{"formula": "2-atom Mg cluster on α-cristobalite SiO2(101) with 4.9 F per 100 Å²", "case": "lowest form found, unreacted with the surface", "xc": "r2SCAN+rVV10", "remark": "this method missed its lab check", "average adatom–adatom binding energy per atom of the cluster, isolated-adatom reference (positive = attractive) [eV]": 0.06, "dissociation energy for loss of one atom as an isolated adatom [eV]": 0.12, "energy per atom above the bulk-metal reference [eV]": 1.63, "per-atom atomisation energy of the adsorbed cluster into gas-phase atoms, leaving the clean slab [eV]": 0.19}
{"formula": "5-atom antimony cluster supported on monolayer SnS2 in the 1T phase", "case": "lowest form found, unreacted with the surface", "xc": "GGA-PBEsol", "remark": "the same calculation in r2SCAN+rVV10 missed its lab check; a cluster changed between flat and heaped in this method", "average adatom–adatom binding energy per atom of the cluster, isolated-adatom reference (positive = attractive) [eV]": 1.13, "dissociation energy for loss of one atom as an isolated adatom [eV]": 1.13, "per-atom atomisation energy of the adsorbed cluster into gas-phase atoms, leaving the clean slab [eV]": 2.68, "fragmentation energy into adsorbed clusters of 3 and 2 atoms [eV]": 1.90}
{"formula": "a 3-atom In cluster on bare RuAl(110)", "case": "lowest form found, unreacted with the surface", "xc": "RPBE", "remark": "the same calculation in r2SCAN+rVV10 missed its lab check", "average adatom–adatom binding energy per atom of the cluster, isolated-adatom reference (positive = attractive) [eV]": -0.01, "dissociation energy for loss of one atom as an isolated adatom [eV]": -0.02, "per-atom atomisation energy of the adsorbed cluster into gas-phase atoms, leaving the clean slab [eV]": 2.70}
{"formula": "Co_6 on unpassivated Si(100) p(2×2) (buckled-dimer reconstruction)", "case": "lowest form found, unreacted with the surface", "xc": "HSE06+D3(BJ)//r2SCAN+rVV10", "remark": "the same calculation in r2SCAN+rVV10 missed its lab check; an atom lies within the surface; the intact adatom is only metastable; a larger cell may hold a lower, longer shape; rests on an intact structure that is metastable against reacting with the surface; its magnetic state differs between methods", "average adatom–adatom binding energy per atom of the cluster, isolated-adatom reference (positive = attractive) [eV]": 1.05}
{"formula": "clean TaC(100) surface with an adsorbed Fe_3 cluster", "case": "lowest form found, unreacted with the surface", "xc": "RPBE", "remark": "the same calculation in r2SCAN+rVV10 missed its lab check", "average adatom–adatom binding energy per atom of the cluster, isolated-adatom reference (positive = attractive) [eV]": 0.59, "dissociation energy for loss of one atom as an isolated adatom [eV]": 0.85, "energy per atom above the bulk-metal reference [eV]": 1.07, "per-atom atomisation energy of the adsorbed cluster into gas-phase atoms, leaving the clean slab [eV]": 3.20}
{"formula": "Re_5 cluster on monolayer MoS2", "case": "lowest form found, unreacted with the surface", "xc": "r2SCAN+rVV10", "remark": "this method missed its lab check; the intact adatom is only metastable", "average adatom–adatom binding energy per atom of the cluster, isolated-adatom reference (positive = attractive) [eV]": 2.87}
{"formula": "Co_3 cluster on the (0001) surface of β-Si3N4 with Si-H and NH densities of 6.0 and 6.0 nm⁻²", "case": "lowest form found, including any reaction with the surface", "xc": "GGA-PBEsol", "remark": "the same calculation in r2SCAN+rVV10 missed its lab check; it reacts with the surface, and a lower structure may well be missing", "average adatom–adatom binding energy per atom of the cluster, isolated-adatom reference (positive = attractive) [eV]": 1.41, "energy per atom above the bulk-metal reference [eV]": 1.77, "per-atom atomisation energy of the adsorbed cluster into gas-phase atoms, leaving the clean slab [eV]": 4.05}
{"formula": "a 2-atom Co cluster on bare monoclinic ZrO2(-111)", "case": "lowest form found, unreacted with the surface", "xc": "r2SCAN+rVV10", "remark": "this method missed its lab check; rests on an intact structure that is metastable against reacting with the surface", "average adatom–adatom binding energy per atom of the cluster, isolated-adatom reference (positive = attractive) [eV]": 0.67, "dissociation energy for loss of one atom as an isolated adatom [eV]": 1.34}